Q: What does r2SCAN give for Zn2MgSe3 [I-4m2, #119] (-1% biaxial strain in the (001) plane)?
A: The length of lattice vector a is 4.024 Å, the lattice parameter c is 17.52 Å, the density is 4.587 g/cc, the average nearest-neighbor distance is 2.472 Å, the shortest Mg nearest-neighbour distance is 2.546 Å and the longest center-to-vertex distance in the Mg coordination polyhedron is 2.546 Å.

Q: What does HSE06 give for AgPdRhHf [Pmmm, #47]?
A: The formation energy from the elements is -0.73 eV atom⁻¹.